## CsScTeSe (R3m, No. 160)
r²SCAN with spin–orbit coupling results
VB spin splitting: 1 meV
CB spin splitting: 0.00 meV

## Mg3IrPt2In3 (P-62m, No. 189)
r2SCAN meta-GGA results
width of the energy range where the principal components of Re ε differ in sign: 0.00 eV
interband ε2 averaged over 800–2500 nm: 38

## Tl2Pb3UTe6 (C2/m)
r²SCAN+rVV10 results
Tl 6s electron count per atom (filled states): 1.9
centroid of the occupied Tl 6s PDOS (E_VBM = 0): -4.61 eV
Tl 6p electron count per atom (filled states): 1.2
Pb 6s electron count per atom (filled states): 1.9
centroid of the occupied Pb 6s PDOS (E_VBM = 0): -7.64 eV
Pb 6p electron count per atom (filled states): 1.7

## C10H26IKN2O6 (P-1)
HSE06 hybrid DFT results
calculated Eg: 5.95 eV

## K3InNp2O9 (P-3m1, No. 164)
r²SCAN+U results
E_hull: 22 meV atom⁻¹
crystallographic density Dx: 6.35 g/cm^3

## ordered Zr0.5Ti0.5Nb2 (P2/m, No. 10)
r2SCAN meta-GGA results
width of the energy range where the principal components of Re ε differ in sign: 0.00 eV
interband ε2 averaged over 800–2500 nm: 57

## LaPdGe (P-6m2, No. 187)
r2SCAN meta-GGA results
width of the energy range where the principal components of Re ε differ in sign: 0.00 eV
interband ε2 averaged over 800–2500 nm: 28

## Ag5Zn3 (Cmmm)
r2SCAN meta-GGA results
mean Bader charge on silver atoms: -0.18 e
mean Bader charge on zinc atoms: 0.30 e

## PtTe2F (C2/m, No. 12)
r²SCAN+rVV10 shifted to the HSE06 gap results
calculated excess of the optical onset over the energy gap: 0.02 eV
photon energy hν at the 10 per micron onset of direct absorption: 1.13 eV
linear absorption coefficient (direct transitions, 589 nm): 42 per μm
limiting efficiency of a 0.5-micrometre-thick solar cell based on the direct absorption spectrum: 20.1 %

## Mg4PdGa (I422, No. 97)
r2SCAN meta-GGA results
nearest-neighbour bond length d(Pd–Ga): 2.60 Å
nearest-neighbour bond length d(Mg–Pd): 2.81 Å

## EuZnAsH (P3m1, No. 156)
HSE06 hybrid DFT results
calculated Eg: 1.04 eV

## LiTl2TiCl6 (C2/m, No. 12)
r²SCAN+U+rVV10 results
E_hull: 0.0 meV atom⁻¹
crystallographic density Dx: 4.62 g/cm^3
heat of formation with spin-orbit effects included: -1.626 eV per atom

## Rb2YBiTe4 (P2/m, No. 10)
r²SCAN+rVV10 results
effective hole mass parallel to b: 0.44 m0
a-axis hole effective mass: 1.8 m0
hole effective mass perpendicular to the ab plane: 6.2 m0

## LaPd4In8 (I4/mmm, No. 139)
r2SCAN meta-GGA results
In 5s electron count per atom (filled states): 1.0
centre of gravity of the occupied In 5s states with respect to the Fermi energy: -6.04 eV
In 5p electron count per atom (filled states): 2.0
centre of gravity of the occupied In 5p states with respect to the Fermi energy: -3.57 eV

## LaP5 (P2_1/m, No. 11)
r2SCAN meta-GGA results
C44: 27.9 GPa
C55: 34.4 GPa
C66: 32.0 GPa
C15: -9.7 GPa
C25: -9.0 GPa
C35: -21.0 GPa

## Ba2Pt6GeSb (R-3m)
r2SCAN meta-GGA results
interband imaginary permittivity ε″ at 0.5 eV: 57
interband imaginary permittivity ε″ at 0.75 eV: 36
interband imaginary permittivity ε″ at 1 eV: 20
interband imaginary permittivity ε″ at 1.25 eV: 15
interband imaginary permittivity ε″ at 1.5 eV: 15
interband imaginary permittivity ε″ at 2 eV: 14